Simulation summary

a-HfO$_{2}$ with a surface OH coverage of 6.7 per nm², reaction O-H* + InMe3 → O-InMe2* + CH4 (InMe3 = trimethylindium) at a full inhibitor layer of (dimethylamino)trimethylsilane (bound by SiMe3(NMe2) + H* → SiC3H9* + C2H7N; 2.5 per nm²), less one molecule per cell,, 1.19 nm² cell, gas at 10 Pa / transition-state theory on rev-vdW-DF2//r²SCAN+rVV10 (remark: not checked against measurements; one patch of a glass that a learned potential made; with estimated vibrations) / Arrhenius E$_{a}$ of the reaction from the adsorbed state at 250 °C: 0.80 eV / log10 of the first-order rate constant for reaction of the adsorbed species, in s⁻¹, at 250 °C: 5.4 / log10(k_−1/s⁻¹) for the reverse step at 250 °C: 3.6 / log10 of the reactive uptake coefficient at 250 °C: -5.9
OCH$_{3}$-terminated α-cristobalite SiO$_{2}$(101) (4.9 OCH$_{3}$/nm²), reaction OMe* + MoOCl4 → Cl* + MoOCl3(OMe), 1.63 nm² cell, gas at 10 Pa / transition-state theory on r²SCAN+rVV10 (remark: this method missed its lab check on sticking probabilities) / Arrhenius E$_{a}$ of the reaction from the adsorbed state at 250 °C: 1.35 eV / lg(A/s⁻¹) for the forward reaction of the adsorbed reactant, T = 250 °C: 11.8 / log10 of the first-order rate constant for reaction of the adsorbed species, in s⁻¹, at 250 °C: -1.2 / log10(k_−1/s⁻¹) for the reverse step at 250 °C: 1.9 / log10 of the reactive uptake coefficient at 250 °C: -12.6